Calculated properties

compound  space group  case  theory  calculated band gap Eg [eV]  experimental value
tetragonal CdIn2F4  I4/mmm  -  hybrid DFT (HSE06)  3.2  -
monoclinic BiCu16Al15Se16S16  C2  -  r²SCANh  2.2  -
tetragonal Be16OTe8S7  I-4  -  r²SCANh  2.9  -
tetragonal ordered Mg0.5Zn0.5S  P-4m2  -  hybrid DFT (HSE06)  3.9  -
triclinic La8V7SbO32  P1  ISPIN = 1  hybrid DFT (HSE06)  5.2  -
rhombohedral Zn2GeO4  -  -  r²SCANh  3.7  band gap = 4.68 eV
ScZr2N3  P-3m1  -  r²SCAN+rVV10  0.0  -
cubic Na2MoO4  Fd-3m  -  hybrid DFT (HSE06)  6.0  optical gap = 4.57 eV (absorption edge from [F(R)hv]^2 plot, UV-Vis diffuse reflectance)
monoclinic Gd3(BO3)2(OH)3  Cc  -  hybrid DFT (HSE06)  7.0  -
tetragonal ThCr2Si2C  P4/mmm  -  r²SCAN+rVV10  0.0  -
rhombohedral LiGdTe2  R-3m  -  hybrid DFT (HSE06)  1.5  -
tetragonal Cu2BeGeTe4  I-4  -  hybrid DFT (HSE06)  0.8  -